{"formula": "ion-pair production in the gas phase (e + GaH(OH2) → Ga(OH2)⁺ + H⁻ + e)", "xc": "B2GP-PLYP-D3(BJ)//ωB97X-D3(BJ)", "remark": "not checked against measurements", "reaction threshold energy from thermochemistry at 0 K [eV]": 7.35}